* orthorhombic VB(001)/orthorhombic CaB$_2$O$_4$(001): r2SCAN+rVV10 minimum interfacial distance 1.97 Å, interface dipole 0.75 eV